Computed values

At the DFT-HSE06 level, Sr5Te3SSe (space group Cm, No. 8) shows a lattice constant a of 15.26 Å, a lattice constant b of 4.561 Å, a lattice constant c of 11.24 Å, a density of 4.546 g/cm³, a mean distance to the nearest neighbour of 3.174 Å and a β of the conventional cell of 119.5 °. According to DFT-r2SCAN, AlPt2Mo (space group P4/mmm, No. 123) has a density of states within about 0.2 eV of the Fermi level of 0.737 states/eV per atom and a mean Fermi velocity of 4.258 10⁵ m/s. According to MACE-MPA-0 (machine-learned potential), BiIn4Sb3 (space group P-43m, No. 215) (+0.8% uniaxial strain along [001]) has a lowest optical phonon at the zone centre (negative if imaginary) of 37.39 cm⁻¹. According to rev-vdW-DF2, IrAgS2 (space group P-3m1, No. 164) has a formation energy of -0.28 eV/atom.